compound; space group; theory; bulk modulus [GPa]
orthorhombic SrSc₂O₄ (strontium scandium oxide); Cmcm; r²SCAN; 155
AcCu2Al5; Immm; r²SCAN; 91
triclinic NiV₂O₄(SeO₃)₂; P1̄; r2SCAN+U; 70
monoclinic Cu₂CdGeSe₃S; Cm; r2SCAN+rVV10; 70
hexagonal intermetallic HfBe₂; P6/mmm; r²SCAN; 131
hexagonal intermetallic Hf₅Sn₄; P6₃/mcm; r2SCAN+rVV10; 122
tetragonal In₂GeS; P4̄m2; r2SCAN+rVV10; 54
triclinic intermetallic Ag₅Au₄Sn; P1̄; r²SCAN; 114
orthorhombic W₃CrB₄ (tungsten chromium boride); Amm2; r²SCAN; 322
monoclinic LiSn₄Se₅ (lithium tin selenide); C2/m; r2SCAN+rVV10; 51
triclinic NiNb₂O₄(SO₃)₂; P1̄; r2SCAN+U; 72
Y2Rh3In5; Cmc21; r2SCAN+rVV10; 105
orthorhombic Ag₂S (silver sulfide); Cmcm; r2SCAN+rVV10; 46
tetragonal Rb₃Ta(O₂)₄; I4̄2m; PBEsol; 31
tetragonal LiCuO (lithium copper oxide); I4/mmm; r2SCAN+U; 80
orthorhombic intermetallic LaIrIn₄; Cmcm; r2SCAN+rVV10; 84